RuO(Me-amd)* → RuO* + Me-amd* over Ru(0001), Me-amd: N,N'-dimethylacetamidinate by harmonic transition-state theory on optB88-vdW//rev-vdW-DF2 (remark: the same calculation in rev-vdW-DF2 missed its lab check on barriers) => log10 k_fwd (s⁻¹) at 200 °C 9.4, log10 k_fwd (s⁻¹) at 300 °C 10.3, log10 k_fwd (s⁻¹) at 400 °C 10.8, base-10 logarithm of the per-site reverse rate constant in s⁻¹ at 300 °C and unit coverages 9.1
the reaction BHBr2* → BHBr* + Br* on Mo(110) by harmonic transition-state theory on optB88-vdW//rev-vdW-DF2 (remark: the same calculation in rev-vdW-DF2 missed its lab check on barriers; the saddle is mainly another motion than the bond's breaking) => log10 k_fwd (s⁻¹) at 200 °C 12.1, log10 k_fwd (s⁻¹) at 300 °C 12.2, log10 k_fwd (s⁻¹) at 400 °C 12.2, base-10 logarithm of the per-site reverse rate constant in s⁻¹ at 300 °C and unit coverages 1.9, log10 of the probability of reaction per surface impingement from the gas at 300 °C 0.0
the reaction Rh(chd)* → Rh* + chd* on Rh(111), chd: 1,3-cyclohexadiene by harmonic transition-state theory on optB88-vdW//rev-vdW-DF2 (remark: the same calculation in rev-vdW-DF2 missed its lab check on barriers; DFT didn't follow the whole path) => log10 k_fwd (s⁻¹) at 200 °C 5.9, log10 k_fwd (s⁻¹) at 300 °C 7.1, log10 k_fwd (s⁻¹) at 400 °C 7.9, base-10 logarithm of the per-site reverse rate constant in s⁻¹ at 300 °C and unit coverages 9.4
dissociation of adsorbed CH3O into HCHO* and H* on Al-terminated Al3Ti(110) by harmonic transition-state theory on RPBE//rev-vdW-DF2 => log10 k_fwd (s⁻¹) at 200 °C -4.4, log10 k_fwd (s⁻¹) at 300 °C -1.5, log10 k_fwd (s⁻¹) at 400 °C 0.5, base-10 logarithm of the per-site reverse rate constant in s⁻¹ at 300 °C and unit coverages 8.9
the reaction CuH* + H* → Cu* + H2* on Al-terminated θ-CuAl2(001) by harmonic transition-state theory on optB88-vdW//rev-vdW-DF2 (remark: the same calculation in rev-vdW-DF2 missed its lab check on barriers; the saddle is only one stage's, and another may be higher; a lower minimum lies just before the saddle; DFT didn't follow the whole path) => base-10 logarithm of the per-site forward rate constant in s⁻¹ at 200 °C and unit coverages 5.3, base-10 logarithm of the per-site forward rate constant in s⁻¹ at 300 °C and unit coverages 6.8, base-10 logarithm of the per-site forward rate constant in s⁻¹ at 400 °C and unit coverages 7.8
the reaction PF* → F* + P* on Si-terminated tetragonal MoSi2(112) by harmonic transition-state theory on optB88-vdW//rev-vdW-DF2 (remark: the same calculation in rev-vdW-DF2 missed its lab check on barriers) => log10 k_fwd (s⁻¹) at 200 °C 8.3, log10 k_fwd (s⁻¹) at 300 °C 9.1, log10 k_fwd (s⁻¹) at 400 °C 9.6
the reaction CH3CNHCH3* → CH3CNHCH2* + H* on Ir(111) by harmonic transition-state theory on RPBE//rev-vdW-DF2 => log10 k_fwd (s⁻¹) at 200 °C 5.6, log10 k_fwd (s⁻¹) at 300 °C 7.1, log10 k_fwd (s⁻¹) at 400 °C 8.1, base-10 logarithm of the per-site reverse rate constant in s⁻¹ at 300 °C and unit coverages 3.9
fragmentation of surface-bound CHNH2 into surface-bound NH2 and CH on the Si-terminated (021) plane of C49-type TiSi2 (a shortest, b longest) by harmonic transition-state theory on rev-vdW-DF2 (remark: this method missed its lab check on barriers) => log10 k_fwd (s⁻¹) at 200 °C 2.0, log10 k_fwd (s⁻¹) at 300 °C 4.0, log10 k_fwd (s⁻¹) at 400 °C 5.4, base-10 logarithm of the per-site reverse rate constant in s⁻¹ at 300 °C and unit coverages -10.8
NHN* → NH* + N* on TiN(100) (N/Ti-terminated) by harmonic transition-state theory on RPBE//rev-vdW-DF2 (remark: a much lower path may exist) => log10 k_fwd (s⁻¹) at 200 °C -6.9, log10 k_fwd (s⁻¹) at 300 °C -3.4, log10 k_fwd (s⁻¹) at 400 °C -0.9, base-10 logarithm of the per-site reverse rate constant in s⁻¹ at 300 °C and unit coverages 0.1
surface reaction AlH3(ads) + CoCl2(ads) → AlH3Cl(ads) + CoCl(ads) on Al/Co-terminated CoAl(110) by harmonic transition-state theory on RPBE//rev-vdW-DF2 (remark: the program warned about an electronic state; only an estimate, as no saddle converged) => base-10 logarithm of the per-site forward rate constant in s⁻¹ at 200 °C and unit coverages 13.0, base-10 logarithm of the per-site forward rate constant in s⁻¹ at 300 °C and unit coverages 13.1, base-10 logarithm of the per-site forward rate constant in s⁻¹ at 400 °C and unit coverages 13.1, base-10 logarithm of the per-site reverse rate constant in s⁻¹ at 300 °C and unit coverages 6.1